Task: estimate the PBEsol result for a perovskite-type SrTiO₃/BaZrO₃ superlattice with (111) interfaces (alternating layers 1 and 1 cation planes thick, mechanically free) (remark: not checked against measurements).
Answer: energy relative to 0.5 perovskite SrTiO3 + 0.5 perovskite BaZrO3 124.7 meV per formula unit